We ran PBEsol ΔSCF on r2SCAN geometries on a Ru atom (bonded to 1 F at 2.42 Å and 9 Ru at 2.57 to 2.77 Å; bonded to the added F; in the electrode's outer plane) at F on O's site (2.4 Å into the amorphous SiO2 from the electrode's outer plane) in a stack of Ru(0001)–amorphous SiO<sub>2</sub>–Ru(0001) junction with O added at an areal density of 1.1 nm⁻² (remark: atoms' shifts narrowly missed their lab check; one small model of the interface) and found that its Ru 3d core-level shift relative to the same atom in the defect-free structure is -0.34 eV, its initial-state part of the defect-induced Ru 3d BE shift (same atom, with vs. without the defect) is -0.35 eV and its ΔE<sub>B</sub>^final(Ru 3d), screening term only, vs. the same atom without the defect is 0.01 eV.